Q: What does r2SCAN give for a Zn atom (bonded to 4 O; 3.39 Å from the defect) at an O vacancy holding one H (charge +1; as H on metal; the missing O was bonded to 3 In and 1 Zn; nearest metals In at 1.9 Å, In at 2.5 Å, Zn at 2.6 Å, In at 2.7 Å and In at 3.3 Å) in a-In–Ga–Zn–O with cation ratio In:Ga:Zn = 2:1:1 (remark: such values missed their lab check; a learned potential made the glass; includes a lasting rearrangement of the glass)?
A: The C_Q(⁶⁷Zn) is 9.9 MHz and the asymmetry parameter of the nuclear quadrupole interaction is 0.85.

Q: What does HSE06 on r²SCAN geometries give for an O atom (bonded to 2 In and 1 Ga; 3.69 Å from the defect) at an O vacancy holding one H (charge +1; as H on metal; the missing O was bonded to 3 In; nearest metals In at 1.9 Å, In at 2.1 Å, In at 2.1 Å, Zn at 3.2 Å and Zn at 3.4 Å) in low-density amorphous structure of InGaZnO₄ at 4.75 grams per cubic centimetre (remark: such values missed their lab check; a learned potential made the glass)?
A: The C_Q (e²qQ/h) of ¹⁷O is -4.16 MHz.

Q: What does HSE06 give for interstitial Pt in alpha-Al2O3 (R-3c) (in its lowest form at each charge) (remark: not checked against measurements)?
A: The Ω_rel for q = +1 with E_F at the valence-band maximum is 21.2 Å3 and the relaxation volume for q = +1, E_F at the CBM is 29.4 Å3.

Task: estimate the detailed balance with unit sticking on RPBE//rev-vdW-DF2 result for (CH₃)₂NNH₂_ad on N-term. ε-TaN(101̄1) (remark: the same calculation in rev-vdW-DF2 missed its lab check on binding energies).
Answer: log10(k_des/s⁻¹) at 200 °C 9.3, log10(k_des/s⁻¹) at 300 °C 10.8 and log10(k_des/s⁻¹) at 400 °C 11.8

Q: What does r²SCAN+rVV10 give for a freestanding (100)-oriented film of rocksalt MgO (Fm-3m, 8 cation layers thick) (under -2% biaxial strain, clean surfaces) (remark: not checked against measurements; the k-mesh can miss a band edge)?
A: The energy from the valence band maximum to the vacuum level (average of both surfaces) is 5.46 eV, the EA (average of both surfaces) is 1.11 eV and the theoretical energy band gap (counting any surface states) is 4.3 eV.

Q: What does PBEsol at r²SCAN's lattice give for Sn on Hf's site next to interstitial H in monoclinic HfO2 (P21/c) (charge -1, C1 symmetry, local vibrational mode: the highest of 3)?
A: The harmonic wavenumber ν̃ is 1363 cm^-1.

Q: What does HSE06 give for N_O–Hᵢ in low quartz (silica) (charge +1, spin 1/2, about C1 symmetry, nucleus: Si with 3 O at 1.58 to 1.59 Å and 1 N at 1.80 Å, 1.8 Å from the atom with the most spin, mean of 2 alike)?
A: The net spin within the atom's Voronoi cell is -0.006 electrons, the integrated s spin density inside the atomic PAW sphere is -0.004 electrons and the p-projected spin magnetization within the atom's PAW sphere is -0.008 electrons.

Task: estimate the RPBE on r²SCAN+rVV10 geometries result for one Ir atom on suspended graphene with a C mono-vacancy under 2% tensile biaxial strain (remark: the same calculation in r2SCAN+rVV10 missed its lab check).
Answer: binding energy at the global-minimum site with respect to the free atom, positive if bound 8.99 eV and energy at the global minimum site vs. adatom on the pristine sheet -8.22 eV

Q: What does PBEsol give for a single Mo adatom on one layer of pseudomorphic Cu on Ir(111) (remark: not checked against measurements; the adatom is metastable, as it's lower once it enters or rearranges the surface; it may sink or react before it hops; it's partly embedded in the top layer; the added element's arrangement is assumed)?
A: The lowest hopping diffusion barrier is 1.391 eV and the adatom–substrate atom exchange barrier is 0.205 eV.

Task: estimate the optB88-vdW on rev-vdW-DF2 geometries result for an ordered monolayer of the thiol C8H18S (R-SH → RS* + ½ H2, R = octyl) on Ru(0001) (clean surface) (surface density 3.97 molecules per nm², 1 in each cell) (remark: this kind of calculation missed its lab check; such changes were mostly too negative; noisy by about 0.05 eV).
Answer: work function change upon coating -2.10 eV

Q: What does HSE06 give for hydrogen interstitial near the heterointerface of an amorphous Al₂O₃ film on amorphous InGaZnO₄ (0.4 Å from interface 2 in a-InGaZnO₄, bonded to 1 O for q = +1 and to 1 In for q = -1, E_F at the VBM of a-InGaZnO₄, relative to H₂ molecules) (remark: one site in one model; its depth differs with its charge; not checked against measurements)?
A: The formation energy of the -1 charge state is 3.69 eV.

Q: What does r²SCAN+rVV10//rev-vdW-DF2 give for the reaction MoCp2* + H* → Mo(Cp)* + CpH* on Si-terminated tetragonal MoSi2(112) (remark: this method puts whole depositions too far uphill)?
A: The surface reaction energy ΔE, each adsorbate in its own cell is -2.22 eV.

Q: What does r2SCAN give for an O atom (bonded to 2 In and 2 Zn; 3.81 Å from the defect) at interstitial H (charge -1; as a hydroxyl; nearest metals Ga at 2.3 Å, In at 2.4 Å, Zn at 2.7 Å, In at 2.7 Å and Zn at 2.8 Å) in a-In–Ga–Zn–O with cation ratio In:Ga:Zn = 2:1:2 (remark: not checked against measurements; a learned potential made the glass; it may ionize in a larger cell; metals trap two of the electrons, and in HSE06 such forms are almost never as stable as charge +1; without the cell's charged background, about 0.2 eV higher per unit of positive charge; with the core hole its sign may differ)?
A: The ΔE_B(O 1s, initial state) with respect to the pristine-film O average is -0.05 eV and the O 1s binding energy shift in the initial-state approximation, relative to the same atom without the defect is 0.22 eV.

Task: estimate the PBEsol with a finer k-mesh on r²SCAN+rVV10 geometries result for a shorted metal-ferroelectric-metal structure of Pca2_1 Hf₀.₅Zr₀.₅O₂(111) with Ru(0001) as top and bottom electrodes (6 cation planes thick, ordered alloy, at -2% biaxial strain, hcp Ru strained to fit the film, abrupt single-domain model, polarization counted from cubic fluorite) (remark: the same calculation in r2SCAN+rVV10 missed its lab check; includes any change in the interface's bonding).
Answer: electron barrier with polarization pointing away from the electrode minus that with it pointing toward the electrode -0.20 eV

Q: What does rev-vdW-DF2//r²SCAN+rVV10 give for the etch step CCl4(g) → CCl3 (on 1 Ge) + Cl (on 1 Ge) (CCl4 breaking its C-Cl bond) on clean p(2×2)-reconstructed Ge(100) surface with buckled dimers (1.28 nm² supercell) (remark: not checked against measurements)?
A: The activation energy from the adsorbed state is 0.11 eV, the transition-state energy relative to the separated reactants is -0.30 eV, the reverse activation barrier, E_a,rev is 2.22 eV and the maximum energy climb along the reaction path, from any state to a later one is 0.11 eV.

Q: What does LDA give for wurtzite-structure AlN with 8.33% of its cation sites occupied by Sc ((0001) film, equibiaxial strain 0%, one SQS realization (Al₄₄Sc₄N₄₈), single polarization domain) (remark: not checked against measurements)?
A: The C11 is 368 GPa, the C12 is 148 GPa, the C13 is 124 GPa, the C33 is 315 GPa and the C44 is 110 GPa.